DFT results

Within r2SCAN+rVV10, AlIn₂PtPd₄ (Pbam) is found to have an E_form of -0.7 eV per atom.
Within r2SCAN+rVV10, Al₆ZnCu₂Ti₃ (P4/mmm) is found to have an E_form of -0.4 eV per atom.
Within r2SCAN, MoNbC (P4/nmm) is found to have an E_form of -0.4 eV per atom.
Within r2SCAN+rVV10, SnHgAg₂SeS₃ (Cm) is found to have an E_form of -0.3 eV per atom.
Ru₄La₃Ge₄ (I4/mmm) was studied in r2SCAN, where its E_form equals -0.7 eV per atom.
Be₄CuIr₃ (Im3̄m) was studied in r2SCAN, where its E_form equals -0.5 eV per atom.
Within r2SCANh, ZnGeO3 (Pnma) is found to have an E_form of -1.7 eV per atom.
delafossite CuYO₂ (R3̄m) was studied in r2SCAN, where its E_form equals -2.6 eV per atom.